Calculated properties

Q: What does rev-vdW-DF2//r2SCAN+rVV10 give for the reaction N-H* + HfCl4 → N-HfCl3* + HCl at a full inhibitor layer of acetic acid (bound by AcOH + NH2* → C2H3O2* + NH3; 4.3 per nm²) on amorphous Si3N4 with 4.3 NH2 and 4.3 NH per nm² (1.16 nm² cell) (remark: not checked against measurements; its edge-sharing tetrahedra may be unusually reactive; one patch of a glass that a learned potential made; the slab has a lower form)?
A: The apparent barrier (transition state vs. separated reactants) is 0.57 eV, the transition-state energy relative to the adsorbed state is 2.08 eV, the shift of the transition-state energy by the inhibitor, inhibited less uninhibited surface, each at its best site is 1.64 eV, the final-state energy with products adsorbed, relative to reactants at infinite separation is 0.54 eV and the overall energy change of reaction from isolated reactants to isolated products is 0.52 eV.